Within r²SCAN, LuMnGe in Pnma, No. 62 is found to have a ρ of 8.96 g/cm³, an energy relative to competing phases of -25 meV/atom, an E_coh per atom of 4.48 eV atom⁻¹ and a N(E_F) of 0.66 per eV per atom. Within GGA-PBE, Ba3ScS4Br in I4/mcm is found to have a ρ of 4.17 g/cm³, an energy relative to competing phases of 42 meV/atom and an E_coh per atom of 4.67 eV atom⁻¹. K₈I₇ in Fm3̄m, No. 225 was studied in r2SCAN+rVV10, where its ρ equals 2.91 g/cm³, its energy relative to competing phases equals 29 meV/atom and its E_coh per atom equals 2.72 eV atom⁻¹. CaEu₂H₄Br₂ in I4/mmm, No. 139 was studied in r²SCAN, where its ρ equals 5.08 g/cm³, its energy relative to competing phases equals 14 meV/atom and its E_coh per atom equals 3.30 eV atom⁻¹. Within r2SCAN+U, LuFe₂HfO₆ in P1, No. 1 is found to have a ρ of 7.93 g/cm³ and an energy relative to competing phases of 95 meV/atom. Within r²SCAN, Lu₂ReRu₃Al₂ in Pn3̄m, No. 224 is found to have a ρ of 11.71 g/cm³, an energy relative to competing phases of 289 meV/atom, an E_coh per atom of 5.56 eV atom⁻¹ and a N(E_F) of 0.90 per eV per atom. Within r²SCAN, CaB₂C₆ in F222, No. 22 is found to have a ρ of 2.14 g/cm³, an energy relative to competing phases of 20 meV/atom, an E_coh per atom of 6.90 eV atom⁻¹ and a N(E_F) of 0.003 per eV per atom. SrY₂BeO₅ in I4/mcm, No. 140 was studied in GGA-PBE, where its ρ equals 5.46 g/cm³, its energy relative to competing phases equals 30 meV/atom and its E_coh per atom equals 6.43 eV atom⁻¹. AgCo3CrSe5 in R3m was studied in r²SCAN, where its ρ equals 5.70 g/cm³ and its E_coh per atom equals 3.70 eV atom⁻¹. Li₄SiTe₄ in I4̄2m, No. 121 was studied in r²SCAN, where its ρ equals 3.63 g/cm³ and its E_coh per atom equals 3.00 eV atom⁻¹. Within r²SCAN, thorium dinitride in C2/c, No. 15 is found to have a ρ of 10.05 g/cm³, an energy relative to competing phases of 146 meV/atom and an E_coh per atom of 6.46 eV atom⁻¹. HfFe₄Si₂ in P4₂/mnm, No. 136 was studied in GGA-PBE, where its ρ equals 8.54 g/cm³, its energy relative to competing phases equals 15 meV/atom, its E_coh per atom equals 5.52 eV atom⁻¹ and its N(E_F) equals 0.48 per eV per atom. Within GGA-PBE, MnRhSi in Pnma, No. 62 is found to have a ρ of 7.48 g/cm³, an energy relative to competing phases of 27 meV/atom, an E_coh per atom of 5.29 eV atom⁻¹ and a N(E_F) of 0.54 per eV per atom. KLa2CuSe6 in C2/c was studied in r²SCAN, where its ρ equals 5.02 g/cm³, its energy relative to competing phases equals 3 meV/atom and its E_coh per atom equals 4.27 eV atom⁻¹. Within r²SCAN, Rb₂Hg₅S₆ in F222, No. 22 is found to have a ρ of 5.67 g/cm³, an energy relative to competing phases of 42 meV/atom and an E_coh per atom of 2.18 eV atom⁻¹. PbGeF₄ in P4/nmm, No. 129 was studied in r2SCAN+rVV10, where its ρ equals 6.84 g/cm³, its energy relative to competing phases equals 69 meV/atom and its E_coh per atom equals 4.19 eV atom⁻¹. ThMg₂ in Fd3̄m, No. 227 was studied in r²SCAN, where its ρ equals 5.95 g/cm³, its energy relative to competing phases equals 4 meV/atom, its E_coh per atom equals 3.12 eV atom⁻¹ and its N(E_F) equals 0.84 per eV per atom. Within r2SCAN+U, Be₂Fe(PO₄)₂ in C2, No. 5 is found to have a ρ of 3.21 g/cm³ and an energy relative to competing phases of 31 meV/atom. A-site-ordered perovskite YCu₃Mn₄O₁₂ in Im3̄, No. 204 was studied in r²SCAN, where its ρ equals 6.07 g/cm³, its E_coh per atom equals 5.06 eV atom⁻¹ and its N(E_F) equals 0.20 per eV per atom. Within GGA-PBE, YSc5Ga3 in P6322 is found to have a ρ of 4.50 g/cm³, an energy relative to competing phases of 28 meV/atom, an E_coh per atom of 4.09 eV atom⁻¹ and a N(E_F) of 1.30 per eV per atom. AgRhSe₂ in P3̄m1, No. 164 was studied in r2SCAN+rVV10, where its ρ equals 8.03 g/cm³, its E_coh per atom equals 3.93 eV atom⁻¹ and its N(E_F) equals 0.066 per eV per atom. As measured, CrO(OH) (bracewellite, Pnma) has a density of 4.286 g/cm³ (X-ray density). Within r2SCAN+rVV10, CrO(OH) in Pmn21 is found to have a ρ of 4.58 g/cm³, an energy relative to competing phases of -27 meV/atom and an E_coh per atom of 4.93 eV atom⁻¹. CaCoPH in P4/nmm, No. 129 was studied in r²SCAN, where its ρ equals 3.91 g/cm³, its energy relative to competing phases equals -20 meV/atom, its E_coh per atom equals 3.96 eV atom⁻¹ and its N(E_F) equals 0.25 per eV per atom. Within r²SCAN, CsNaSnTe₅ in I4/mcm, No. 140 is found to have a ρ of 5.28 g/cm³, an energy relative to competing phases of 1 meV/atom and an E_coh per atom of 2.65 eV atom⁻¹.